{"formula": "Ru3RhNiAl5", "sg": "P4mm", "xc": "SevenNet-l3i5 (machine-learned potential)", "bulk modulus [GPa]": 191}
{"formula": "PbHg4S3Se2", "sg": "Imm2", "xc": "GGA-PBEsol", "formation energy per atom [eV atom⁻¹]": -0.20}
{"formula": "AuP3O8", "sg": "C2/m", "xc": "HSE", "calculated minimum direct band gap [eV]": 5.155, "median optical transition energy [eV]": 14.11}
{"formula": "Mg2Pb3Se3S2", "sg": "Imm2", "case": "uniaxially strained by +1.5% along [100], zero transverse strain", "xc": "r²SCAN", "average electron effective mass [m0]": 0.29}